Computed values

r²SCAN run on monoclinic ZnCd5Se3Te2S [Pm, monoclinic] (remark: doubtful: it includes the strain energy of another functional's geometry) finished: energy of mixing from ZnCd5Se3Te3 and ZnCd5Se3S3 in the Pm structure = 4.072 meV/atom